Computed values

Q: What does HISS give for HfTi5Rh8In2 in P2/m (remark: doubtful: it includes the strain energy of another functional's geometry)?
A: The E_mix (ref. Hf3Rh4In and Ti3Rh4In, both R-3m) is 12.8 meV atom⁻¹.